Computed values

r2SCAN+rVV10 predicts that a loss peak (mostly the O-H stretch of weakly hydrogen-bonded OH bonded to two Hf; the higher in wavenumber of 2 such) in the infrared difference spectrum (after less before, reacting groups only, field normal to the surface, 20 cm-1 line width) of the step O-HfCl3* + H2O → O-HfCl2(OH)* + HCl (earlier: HfCl4 binds at O-H and loses Cl as HCl) on amorphous HfO2 with 6.7 OH per nm² (1.2 nm² cell) (remark: such values missed their lab check in r2SCAN+rVV10; one small patch, and a learned potential made the glass; the product may have lower forms) has an ω$_{harm}$ of 3735 1/cm.
HSE06 at r2SCAN's lattice predicts that the W-N pair ($\mathrm{W_{Hf}}$–$\mathrm{N_{O}}$) in ordered Hf$_{0.5}$Zr$_{0.5}$O$_2$ [Pc] (polar orthorhombic phase, Hf and Zr in alternate (001) planes, charge 0, at a 3-fold site of O, C1 symmetry, local vibrational mode: the only one, mainly a stretch of W-N) (remark: its lab check passed, but had no case like this) has a harmonic vibrational wavenumber of 991 1/cm.
DFT (PBEsol) gives the band of the twist of CH2 bonded to C and N (mixed with the rock of CH3 bonded to C; one mode per cell) at the reacting site after the step O-SiMe3* + SiH2(NEt2)2 → O-SiH2(NEt2)* + SiMe3(NEt2) (earlier: SiMe3(NMe2) binds at O-H and loses NMe2 as HNMe2) on α-cristobalite SiO$_2$(101) slab bearing 4.9 single silanols (≡Si-OH) per square nanometer of surface (1.6 nm² cell) (remark: such values missed their lab check in r2SCAN+rVV10; the product may have lower forms) an ω$_{harm}$ of 1273 1/cm.
r2SCAN+rVV10 predicts that the band of the scissor of CH2 bonded to C and Zn (one mode per cell) at the reacting site before the step ZnEt* → Zn* + Et* (earlier: ZnEt2 dissociates at its bond to Et) on Ir(111) (clean) (1.0 nm² cell) (remark: such values missed their lab check in r2SCAN+rVV10; noisy force constants) has an ω$_{harm}$ of 1435 1/cm.
r2SCAN+rVV10 predicts that the band of the Hf-Cl stretch of Cl bonded to Hf (the higher in wavenumber of 2 such; one mode per cell) at the reacting site before the step HfCl3* → HfCl2* + Cl* (earlier: HfCl4 dissociates at its bond to Cl) on clean (100) face of silicon with p(2×2)-ordered buckled dimers (1.2 nm² cell) has an ω$_{harm}$ of 392 1/cm.
hybrid DFT (HSE06) gives the O-Nb pair ($\mathrm{O_{Se}}$–$\mathrm{Nb_{W}}$) in 2H-WSe$_2$ (2H polytype, at the measured lattice, charge -1, Cs symmetry, local vibrational mode: the highest of 5) a harmonic vibrational wavenumber of 534 1/cm.
r2SCAN+rVV10 gives the band of the C-O stretch of CO bonded to Ru (mixed with the C-O stretch of CO bonded to W; one mode per cell) at the reacting site before the step W(CO)5* → W(CO)4* + CO* (earlier: W(CO)6 dissociates at its bond to CO) on bare Ru(0001) (1.0 nm² cell) (remark: such values missed their lab check in r2SCAN+rVV10) an ω$_{harm}$ of 2013 1/cm.
r2SCAN+rVV10 gives a gain peak (mostly the bend of OH bonded to two Al and Ru) in the infrared difference spectrum (after less before, reacting groups only, field normal to the surface, 20 cm-1 line width) of the step Ru(dmbd)(CO)3 → Ru(dmbd)(CO)2* + CO (dmbd = 2,3-dimethylbutadiene) on hydroxylated α-Al$_2$O$_3$(0001) surface with 15.3 bridging OH groups per nm² (1.4 nm² cell) (remark: such values missed their lab check in r2SCAN+rVV10; the product may have lower forms) an ω$_{harm}$ of 1137 1/cm.
r2SCAN+rVV10 gives the band of the Si-F stretch of F bonded to Si (mixed with the antisymmetric Si-N stretch of NH bonded to two Si; motion of the slab's own bonds; 9 modes per cell) on β-Si3N4(0001) with 6.0 F and 6.0 NH per nm² (1.5 nm² cell) (remark: such values missed their lab check in r2SCAN+rVV10) a harmonic band position averaged over modes with intensities as weights of 885 1/cm and a vibrational wavenumber in the harmonic approximation with hydrogen exchanged for deuterium of 887 1/cm.
DFT (PBEsol) predicts that the band of the in-plane vibration of H bonded to three Mo (mixed with the up-and-down vibration of H bonded to three Mo; the lower in wavenumber of 2 such; one mode per cell) at the reacting site after the step Et* → CH2=CH2* + H* (earlier: Et is adsorbed alone) on bare Mo(110) (1.1 nm² cell) (remark: such values missed their lab check in r2SCAN+rVV10; the product may have lower forms) has an ω$_{harm}$ of 839 1/cm.
r2SCAN+rVV10 predicts that the band of the bend of OH bonded to two Zn (the higher in wavenumber of 2 such; one mode per cell) at the reacting site after the step O-MoO2Cl* + H2O → O-MoO2(OH)* + HCl (earlier: MoO2Cl2 binds at O-H and loses Cl as HCl) on a-InGaZnO$_4$ surface at a coverage of 6.9 OH/nm² (1.2 nm² cell) (remark: such values missed their lab check in r2SCAN+rVV10; one small patch, and a learned potential made the glass; the product may have lower forms) has an ω$_{harm}$ of 945 1/cm and a vibrational wavenumber in the harmonic approximation with hydrogen exchanged for deuterium of 687 1/cm.
RPBE at r2SCAN's lattice predicts that Si on Ga's site next to Zn on Ga's site in beta-Ga2O3 [C2/m] (charge 0, at a 4-fold site of Ga, C1 symmetry, local vibrational mode: the 3rd highest of 4, mainly a stretch of O-Si) (remark: its lab check passed, but had no case like this; may lie within the host's longitudinal optical band) has a harmonic vibrational wavenumber of 844 1/cm.